formula; case; functional; remark; result
indium gallium oxide (amorphous, 2 In per 1 Ga); 24 Ga atoms, pristine structure from quench run 6; DFT-r2SCAN; "not checked against measurements; a learned potential made the glass"; "initial-state Ga 1s core-level shift (CLS) from the mean binding energy of all Ga sites, averaged over the 11 with 4 O nearest neighbours -0.06 eV; initial-state Ga 1s core-level shift (CLS) from the mean binding energy of all Ga sites, averaged over the 12 with 5 O nearest neighbours 0.07 eV"
a-InGaZnO (In:Ga:Zn = 3:2:1); 24 Ga atoms, pristine structure from quench run 5; DFT-r2SCAN; "not checked against measurements; a learned potential made the glass"; "initial-state Ga 1s core-level shift (CLS) from the mean binding energy of all Ga sites, averaged over the 17 with 4 O nearest neighbours -0.02 eV; initial-state Ga 1s core-level shift (CLS) from the mean binding energy of all Ga sites, averaged over the 5 with 5 O nearest neighbours 0.04 eV"
amorphous In-Ga oxide (In:Ga = 1:5); 60 Ga atoms, defect-free, quenched sample 4; DFT-r2SCAN; "not checked against measurements; a learned potential made the glass"; "initial-state Ga 1s core-level shift (CLS) from the mean binding energy of all Ga sites, averaged over the 36 with 4 O nearest neighbours 0.08 eV; initial-state Ga 1s core-level shift (CLS) from the mean binding energy of all Ga sites, averaged over the 23 with 5 O nearest neighbours -0.12 eV"